Formula	Space group	Method	Volume [Å³ per atom]
H5PCl2	Imm2	SevenNet-l3i5+D3(BJ) (machine-learned potential)	17.8